C on Si's site with added H near the interface of nitrided SiO2 on the polar faces of 4H-SiC (5.8 Å into the 4H-SiC from interface 1, the Si face, (0001), of 4H-SiC against nitrided SiO2) was studied in DFT (r2SCAN) (remark: one site in one model; not checked against measurements), where its H binding energy, interstitial reference 4.9 Å into the 4H-SiC (positive = bound), p-type limit with E_F at the 4H-SiC VBM equals 1.95 eV, its binding energy of H (positive for bound) referenced to the H interstitial 4.9 Å deep in 4H-SiC, E_F at midgap of 4H-SiC equals 2.17 eV and its E_b (positive = bound) vs. H_i at 4.9 Å depth in 4H-SiC, E_F = E_CBM of 4H-SiC equals 1.31 eV.